Calculated properties

1. gaseous Ru(CO)4(PH3), name: tetracarbonyl(phosphine)ruthenium: ωB97M-V//ωB97X-D3(BJ) C 2p weight in the excess-electron MO of the fragmented anion 41 %, Ru 4d weight in the excess-electron MO of the fragmented anion 19 %, O 2p weight in the excess-electron MO of the fragmented anion 18 %, C 2s weight in the excess-electron MO of the fragmented anion 8 %, fraction of the fragmented anion's excess-electron orbital lying outside the occupied free-atom shells 8 %, r_rms of the excess-electron orbital (fragmented anion) 2.2 Å
2. Pd transport along the Σ11 (113)/[11̄0] symmetric tilt grain boundary in face-centred cubic Ir: DFT-r2SCAN (remark: this method missed its lab check) migration energy of the Pd–vacancy pair on Ir sites along [11̄0] 1.45 eV, migration energy of the Pd–vacancy pair on Ir sites along [332̄] 2.50 eV
3. single Fe adatom at a close-packed step of Au(100): transition-state theory on r²SCAN+rVV10 (remark: this method missed its lab check on barriers) step-down hop rate per path at 25 °C 3.6e-07 s⁻¹, step-down hop rate per path at 100 °C 0.0025 s⁻¹, step-down hop rate per path at 250 °C 62 s⁻¹, step-down hop rate per path at 400 °C 17000 s⁻¹
4. reaction Ti(N(CH3)2)2Cl2* → Ti(N(CH3)2)Cl2* + N(CH3)2* on Si-terminated C54-TiSi2(111) precovered with 17.6 Ti per nm², 1.36 nm² cell: optB88-vdW//rev-vdW-DF2 (remark: the same calculation in rev-vdW-DF2 missed its lab check on clean surfaces' barriers; the program warned about an electronic state; an adsorbed state may be short-lived; it may split as it lands) Ea from the adsorbed reactant 0.26 eV